{"formula": "Ta4SnC2Se", "sg": "P-6m2, No. 187", "case": "under uniaxial strain of +1.5% in the [1-100] direction", "xc": "DFT (r2SCAN)", "calculated band gap [eV]": 0.00}
{"formula": "CH4N2O", "sg": "P2_12_12, No. 18", "case": "under 1 GPa", "xc": "rVV10", "remark": "doubtful", "hole conductivity effective mass (directional harmonic mean) [m₀]": 3.790}